* SrAu6Al (R-3m, no. 166): DFT-r2SCAN Sr 4d partial density of states at the Fermi level per eV per Sr atom 0.16, Au 5d partial density of states at the Fermi level per eV per Au atom 0.043, Al 3p partial density of states at the Fermi level per eV per Al atom 0.26
* Sc5AgAl4 (P4/mmm, no. 123): DFT-r2SCAN Sc 3d partial density of states at the Fermi level per eV per Sc atom 0.89, Ag 4d partial density of states at the Fermi level per eV per Ag atom 0.19, Al 3p partial density of states at the Fermi level per eV per Al atom 0.19
* Y4GaPS2 (P2/m, no. 10): DFT-r2SCAN Y 4d partial density of states at the Fermi level per eV per Y atom 0.27, Ga 4s partial density of states at the Fermi level per eV per Ga atom 0.002, Ga 4p partial density of states at the Fermi level per eV per Ga atom 0.33, P 3p partial density of states at the Fermi level per eV per P atom 0.064, S 3p partial density of states at the Fermi level per eV per S atom 0.041
* SrCu2 (P6/mmm): DFT-r2SCAN Sr 4d partial density of states at the Fermi level per eV per Sr atom 0.43, Cu 3d partial density of states at the Fermi level per eV per Cu atom 0.058
* Hf2Ni3IrSi4 (P-4m2): DFT-r2SCAN Hf 5d partial density of states at the Fermi level per eV per Hf atom 0.50, Ni 3d partial density of states at the Fermi level per eV per Ni atom 0.25, Ir 5d partial density of states at the Fermi level per eV per Ir atom 0.37, Si 3p partial density of states at the Fermi level per eV per Si atom 0.14
* Sc2TiInC (P4/mmm): DFT-r2SCAN Sc 3d partial density of states at the Fermi level per eV per Sc atom 0.41, Ti 3d partial density of states at the Fermi level per eV per Ti atom 1.14, In 5s partial density of states at the Fermi level per eV per In atom 0.002, In 5p partial density of states at the Fermi level per eV per In atom 0.019, C 2p partial density of states at the Fermi level per eV per C atom 0.042
* Sc8PdAu2 (C2/m, no. 12): DFT-r2SCAN Sc 3d partial density of states at the Fermi level per eV per Sc atom 0.47, Pd 4d partial density of states at the Fermi level per eV per Pd atom 0.21, Au 5d partial density of states at the Fermi level per eV per Au atom 0.055
* Mn2Pd4Cu3 (C2/m): DFT-r2SCAN Mn 3d partial density of states at the Fermi level per eV per Mn atom 0.19, Pd 4d partial density of states at the Fermi level per eV per Pd atom 0.14, Cu 3d partial density of states at the Fermi level per eV per Cu atom 0.077